Q: What does ωB97X-D3(BJ) give for the gas-phase ligand exchange Ir(EtCp)(CO)2 + Al(CH3)3 → Ir(CH3)(CO)2 + Al(EtCp)(CH3)2?
A: The first reactant's reacting Ir–C bond length is 2.23 Å, the Ir–C Mayer bond order in the first reactant (reacting bond) is 1.79, the Hirshfeld charge q_Ir in reactant 1 is 0.04 e, the separation between the Al and C atoms of the second reactant's reacting bond is 1.96 Å, the Mayer bond order (MBO) of the reactive Al–C bond in the second reactant is 1.05 and the Hirshfeld charge on Al in the second reactant is 0.59 e.

Q: What does ωB97X-D3(BJ) give for the gas-phase ligand exchange Ir(hfac)(CO)2 + Zn(C2H5)2 → Ir(C2H5)(CO)2 + Zn(C2H5)(hfac) (hfac: hexafluoroacetylacetonate)?
A: The length of the newly formed Ir–C bond in the first product is 2.08 Å, the Mayer bond order between the newly bonded Ir and C atoms in the first product is 0.79, the charge on Ir in the first product from Hirshfeld population analysis is -0.02 e, the newly formed Zn–O bond distance in product 2 is 1.98 Å, the MBO(Zn–O) for the new bond in the second product is 0.92 and the Hirshfeld charge on Zn in the second product is 0.54 e.